{"formula": "monoclinic ZrO2", "sg": "P2_1/c", "case": "palladium substitutional on zirconium, net spin 1 μB at charge +1 and 0 μB at charge 0", "xc": "DD-r2SCAN", "remark": "the same atoms are lower as another defect; such values missed their lab check", "vertical emission energy if radiative (electron capture at charge +1) [eV]": 3.87, "vertical photoionization energy (electron release from charge 0) [eV]": 6.00}
{"formula": "monoclinic HfO2", "case": "pair made of a carbon substitutional on oxygen and a silicon substitutional on hafnium, on the O site with 4 Hf neighbours at a mean 2.20 Å, net spin 1 μB at charge -1 and 0 μB at charge -2", "xc": "HSE", "remark": "one charge is never the lowest (negative U); such energies were too low in their lab check", "vertical emission energy if radiative (electron capture at charge -1) [eV]": 1.26, "vertical photoionization energy (electron release from charge -2) [eV]": 3.42}